Simulation summary

scalar-relativistic ωB97M-V predicts that an isolated Tc⁰–Ta⁰ atom pair (lowest electronic state found, relative to the separate atoms) (remark: not checked against measurements) has an energy relative to the separated atoms at R = 0.8 Å of 612.0 eV, an energy relative to the separated atoms at R = 0.9 Å of 358.0 eV and an energy relative to the separated atoms at R = 1 Å of 210.6 eV.
transition-state theory on ωB97M(2)//PBE0-D3(BJ) gives the gas-phase reaction GaMe2(OiPr) + HF → GaMeF(OiPr) + CH4 (remark: not checked against measurements; the barrier from the reactants' complex may be much higher) a log10 of the effective first-order rate constant in s⁻¹ for 100 Pa of coreactant at 200 °C of -1.8, a log10 of the effective first-order rate constant in s⁻¹ for 100 Pa of coreactant at 300 °C of -1.0 and a log10 of the effective first-order rate constant in s⁻¹ for 100 Pa of coreactant at 400 °C of -0.5.
PBEsol ΔSCF on r²SCAN+rVV10 geometries gives an F atom (bonded to W, and to Ru of the surface; one of 2 alike) of intact adsorbed WF6 on O(2×2)/Ru(0001) surface with hcp-site O at 1/4 ML coverage (coverage 0.99 per nm²) (remark: not checked against measurements; partly dissociated, with a bond stretched by over 18%; a bond of the surface opens) a F 1s binding energy shift relative to F bonded to W in gas-phase WF₆ (work function of the adsorbate-free surface added) of -4.63 eV.
r²SCAN predicts that a Ga atom (bonded to 4 O; 3.81 Å from the defect) at interstitial H (charge -1; as a hydroxyl; nearest metals Ga at 2.5 Å, Zn at 2.6 Å, Zn at 2.7 Å, In at 2.7 Å and Zn at 2.8 Å) in a-InGaZnO₄ cooled at a rate of 270 × 10¹² K/s (remark: such values missed their lab check; a learned potential made the glass; it may ionize in a larger cell; metals trap two of the electrons, and in HSE06 such forms are almost never as stable as charge +1; includes a lasting rearrangement of the glass) has a quadrupole interaction constant C_Q of the ⁷¹Ga nucleus of 22.1 MHz and an asymmetry parameter η of the electric field gradient tensor of 0.24.
ωB97M-V/SMD//B3LYP-D4 gives the cleavage of the Si–Si bond in the Si cluster model Si(SiH₃)(OH)₂-SiH₃ by aqueous H₂F₃⁻ (3 further explicit waters, etchant at 1 mol/L, associative path) (remark: this method missed its lab check) a gas-phase electronic component of the free-energy barrier at 25 °C of -86.3 kJ/mol, an implicit solvation term in ΔG‡ (25 °C) of 74.8 kJ/mol, a ZPE correction to the activation free energy at 25 °C of 4.6 kJ/mol, a thermal enthalpy contribution to the Gibbs free energy of activation at 25 °C of -1.1 kJ/mol and an entropy correction (-TΔS) to the Gibbs activation energy at 25 °C of 56.4 kJ/mol.
r²SCAN + spin-orbit coupling + Boltzmann transport with a constant mean free path gives PdLi₂H₂ (I4/mmm, no. 139) (r2SCAN structure) (remark: the same calculation in r2SCAN missed its lab check; so anisotropic that a polycrystal's value can lie far from the mean) an effective carrier density derived from the magnitude of the averaged Hall coefficient at 295 K of 1.04 ×10²² cm⁻³ and a Hall mobility at 295 K divided by the mean free path in nm of 1.63 cm2/V·s.
r²SCAN gives the Cu_{Si} defect in diamond cubic Si (Fd-3m, no. 227) (in its lowest form at each charge) a relaxation volume in charge state -2 with the Fermi level at the valence band maximum of -4.1 Å3, a relaxation volume in charge state -2 with the Fermi level at the conduction band minimum of 1.6 Å3, a min. slope of formation energy vs. (001) biaxial tensile strain across orientational variants of the defect, q = -2, EF = VBM of -43 meV/%, a maximum dE_f/dε over defect orientations for biaxial tensile strain in the (001) plane, q = -2, EF at the VBM of 68 meV/%, a strain sensitivity of the defect formation energy under [110] uniaxial tensile stress, signed minimum over orientations (q = -2, Fermi level at VBM) of -20 meV/% and a max ∂E_form/∂ε for [110] uniaxial stress, tension positive, maximum taken over orientations, charge state q = -2, εF = VBM of 32 meV/%.
optB88-vdW//r²SCAN+rVV10 gives an inhibitor layer of 1,2-ethanedithiol (bound by ethanedithiol + OH* → C2H5S2* + H2O) on amorphous HfO2 with 6.7 OH per nm² (1.19 nm² cell) (remark: r2SCAN+rVV10 missed its lab check on layers' densities and losses; one patch of a glass that a learned potential made; the full layer is unfavourable at 200 °C and 100 Pa) a stepwise reaction energy per added molecule for a coverage increase from 2.5 to 3.3 molecules/nm² of 0.12 eV and a stepwise reaction energy per added molecule for a coverage increase from 3.3 to 4.2 molecules/nm² of 0.72 eV.
r²SCAN+rVV10 gives a free-standing (111) slab of polar orthorhombic (Pca21) ZrO₂ with 3 cation layers (polar axis c, with 4 H2O taken up on each face and 1 × (H⁺ taken off on the positive face and H⁺ added on the negative face) per 46 Å² cell) (remark: not checked against measurements; some molecules are loosely bound and turn easily; sensitive to the arrangement of H; the k-mesh can miss a band edge) an electron affinity of the P+ face measured from the bulk EC of 1.74 eV and a χ (bulk CBM, P⁻ surface) of 1.14 eV.
HSE06 on r²SCAN geometries gives an O atom (bonded to 1 Ga and 3 Zn at 1.86 to 2.22 Å) in a-In–Ga–Zn–O with cation ratio In:Ga:Zn = 4:2:3 (defect-free, quenched sample 2) (remark: such values missed their lab check; a learned potential made the glass) a ¹⁷O QCC (C_Q) of 3.47 MHz.
r²SCAN predicts that chlorine substituting for copper at the metastable Σ5 (310)[001] symmetric tilt GB in θ-CuAl₂ (substituting on the most compressed Cu site, one solute atom per 0.91 nm²) (remark: not checked against measurements; a lower structure may exist; the solute relaxes over 1 Å off that site) has an impurity segregation energy with respect to a substitutional lattice site in bulk CuAl₂ (negative if bound) of -0.57 eV.
rev-vdW-DF2//r²SCAN+rVV10 predicts that hydroxylated rutile SnO₂(110) with 4.7 terminal OH and 4.7 bridging OH per nm², with SiCl₄ adsorbed (coverage 0.78 per nm², intact) (remark: not checked against measurements; depends on the slab's thickness) has an adsorption energy, defined as E(adsorbate/surface) − E(surface) − E(free adsorbate) of -0.37 eV.
RPBE//rev-vdW-DF2 gives the reaction TiCpN* → Ti(Cp)* + N* on N/Ti-terminated TiN(100) (remark: this method puts whole depositions too far uphill) a reaction energy relative to isolated adsorbed species, without coadsorbate interactions of 2.58 eV.
r²SCAN+rVV10 predicts that the etch step (*O)2Si(CH3)2 + HF(g) → (*O)SiF(CH3)2 + *OH (HF breaking the Si-O back bond) on a-SiO₂ with 4.1 Si-CH₃ groups/nm² (at the Si that starts bonded to O at 1.64, O at 1.65, C at 1.84 and C at 1.85 Å, whose 1.65 Å bond breaks, 1.45 nm² cell) (remark: may include the release of crowding strain; one patch of a glass that a learned potential made; one site of one small amorphous model) has a change in zero-point energy from the separated reactants to the product of 0.10 eV.
HSE06 on r²SCAN+rVV10 geometries gives Sc_Ga–Sc_Ga pair at the 180° (10-10) domain wall in wurtzite GaN (the zigzag inversion boundary IDB*, charge 0, defect at (0.333, 0.667, 0) and (-0.667, -0.333, 0) of the non-polar parent's cell, one defect per 99 Å² of wall, wall moving held flat) (remark: not checked against measurements) an overall activation energy for the domain wall to cross the defect, easier direction of 3.532 eV, an Ea for domain-wall motion past the defect (overall, hard direction) of 3.532 eV and an activation energy for motion of an equal area of pristine domain wall of 3.425 eV.
r²SCAN gives V_O with 2 added H near the a-Al₂O₃/a-InGa₃Zn₂O₈ interface (0.4 Å into the amorphous Al2O3 from interface 2) (remark: one site in one model; not checked against measurements) a binding energy of 2 H relative to free atoms (positive = bound), in charge state +1 before and after of 3.67 eV.
PBEsol on rescaled r²SCAN geometries gives O trapped at a vacancy of Ti in TiB2 (P6/mmm) (O next to 2 B) (remark: not checked against measurements) an Eb of interstitial O to the vacancy (no ZPE, Eb > 0 for attraction) of 2.13 eV and an energy released when the vacancy captures an interstitial O atom (positive if exothermic, with r²SCAN zero-point correction) of 2.16 eV.
HSE06 predicts that wurtzite AlN co-doped with Sr (25% of cation sites) and Hf (25% of cation sites) (stress-free, one quasi-random Al24Sr12Hf12N48 cell, single domain) (remark: not checked against measurements) has an elastic tensor component C11 of 209 GPa, an elastic tensor component C12 of 111 GPa, an elastic tensor component C13 of 100 GPa, an elastic tensor component C33 of 158 GPa and an elastic tensor component C44 of 67 GPa.
r²SCAN gives an O atom (bonded to 1 In and 2 Ga; 3.72 Å from the defect) at an O vacancy holding one H (charge +1; as H on metal; the missing O was bonded to 1 In and 2 Ga; nearest metals Ga at 1.8 Å, In at 2.2 Å, Ga at 2.9 Å, Ga at 3.4 Å and Ga at 3.6 Å) in a-In–Ga–Zn–O with cation ratio In:Ga:Zn = 2:3:1 (remark: not checked against measurements; a learned potential made the glass; includes a lasting rearrangement of the glass; without the cell's charged background, about 0.2 eV higher per unit of positive charge; with the core hole its sign may differ) a ΔEB(O 1s, initial state) with respect to the pristine-film O average of -0.54 eV and an initial-state oxygen 1s core-electron binding energy minus that of the same atom without the defect of -0.06 eV.
transition-state theory on rev-vdW-DF2//r²SCAN+rVV10 predicts that the reaction C3H9Si* + H2 → C3H10Si + H* at a full inhibitor layer of chlorotrimethylsilane (bound by SiMe3Cl → SiC3H9* + Cl*; 2.0 per nm²) on clean (110) surface of molybdenum (1.54 nm² cell, gas at 10 Pa) (remark: r2SCAN+rVV10 missed its lab check on layers' densities and losses; a barrierless path may exist; the products lie above the transition state; the saddle covers only an earlier part of the step) has an Arrhenius activation energy at 250 °C, relative to the adsorbed state of 0.20 eV, a log10[k(250 °C)/s⁻¹] for the adsorbed precursor state reacting of 9.4 and a log10 of the reaction probability at 250 °C of -3.9.
r²SCAN+rVV10//rev-vdW-DF2 predicts that the surface reaction AlH(ads) → Al(ads) + H(ads) on Rh(111) (remark: this method puts whole depositions too far uphill; the slab's lower magnetic state isn't used) has a reaction energy relative to isolated adsorbed species, without coadsorbate interactions of -0.22 eV.
ωB97M-V//ωB97X-D3(BJ) gives the gas-phase dissociation AuMe(PF3)⁺ → Au(PF3)⁺ + CH3 (remark: not checked against measurements) a ΔE_diss(0 K) of 1.46 eV.
r²SCAN gives interstitial H near the interface of Al2O3 on Si(001) (1.5 Å into the amorphous Al2O3 from interface 2, the lower (001) face of Si against Al2O3, bonded to 1 O at charge +1, bonded to 1 Si at charge -1, Fermi level at the VBM of Si, against H2 molecules) (remark: one site in one model; not checked against measurements) an E_form(q = +1) of -0.28 eV.
ωB97X-D3(BJ) predicts that the reactant complex of the gas-phase abstraction Ru(EtCp)(dmpd) + OH → Ru(cyclo[C(CH2CH2)CHCHCHCH])(dmpd) + H2O (doublet; dmpd: 2,4-dimethylpentadienyl) has a molar entropy at 298 K and 1 bar referenced to the isolated reactants of -125.8 J/(mol K), a length of the extra ruthenium-oxygen bond connecting the two reaction partners of 1.98 Å, a Mayer bond order for the additional inter-reactant Ru-O bond of 0.82, a Hirshfeld partial charge summed over the first reactant's atoms of 0.28 e and a spin density summed over the first reactant's atoms of 0.85.